Computed values

IrCu48Sn15 (Fmm2, no. 42) was studied in r²SCAN, where its bulk modulus K equals 125 GPa.
As on the Ge site in Ca2Ge7O16 (P-4b2, no. 117) was studied in r2SCAN, against HSE06's band edges, where its donor ionization energy ΔE_D from the conduction band edge equals 1.40 eV and its deepest defect energy level (above the VBM or below the CBM, whichever is closer) equals 1.40 eV.
Within r2SCAN+U, Mg3VO4 (P2/c, no. 13) is found to have a calculated density of 4.11 g cm⁻³ and a signed distance to the hull of all other phases (positive above) of 4 meV per atom.
Within the study of adsorption in HSE06+D4 (starting from r2SCAN's structures), RbZn4As3(001) (P4/mmm, no. 123) is found to have a ΔE_ads(CO) at the HSE06-D4 level of -0.29 eV.
Within r²SCAN, FeSb2O6 (P42/mnm, no. 136) is found to have an elongation of the Wulff shape of 1.1, a degree of flatness of the equilibrium particle shape of 1, a weighted surface energy of the Wulff shape of 0.881 J/m^2, a nanoparticle formation energy (size 5 nm) of -1.473 eV per atom and a sphericity of the Wulff shape of 0.93.
YS2 (P21/c, no. 14) was studied in r²SCAN (remark: no self-trapped carrier was found), where its E_ST (hole) equals 0.00 eV.
Ta4W(210) (I4/m, no. 87) was studied in r²SCAN, where its E_vac − E_F equals 4.53 eV.
Within r2SCAN+rVV10, Ba2Ca2As2O (I4/mmm, no. 139) is found to have a bulk modulus K of 51 GPa.